DFT results

According to r²SCAN+rVV10, Zn (single atom) / free-standing pristine 1L 1T-TiS2 (remark: this method missed its lab check) has an E_bind at the most favourable binding site, free-atom reference, positive when bound of 1.14 eV, a transition-state energy for penetration relative to the free atom of 1.13 eV, an energy at the most stable site relative to bulk Zn of 0.55 eV and a ΔETS for passing through the sheet (ref. bulk Zn) of 2.81 eV.